{"compound": "wurtzite GaN", "space_group": "P63mc", "system": "O on N's site", "method": "HSE06", "nearest-neighbour O–Ga distance, charge state +1 [Å]": 2.03, "magnitude of the O displacement from its lattice site for defect charge +1 [Å]": 0.01}